First-principles data

1. SnGe2SiO8 in Cmm2, +1% biaxial strain in the (001) plane: GGA-PBE longest distance from O to its first shell of neighbours 2.303 Å, strain normal to the (001) plane -0.576 %